{"formula": "SnInAg", "sg": "Ima2", "xc": "PET-OMat-S (machine-learned potential)", "lowest ω_opt(Γ) (< 0 if imaginary) [cm^-1]": 36.37}
{"formula": "Rb2AgIrCl6", "sg": "P-3m1", "xc": "HSE06", "lowest ω_opt(Γ) (< 0 if imaginary) [cm^-1]": 33.80}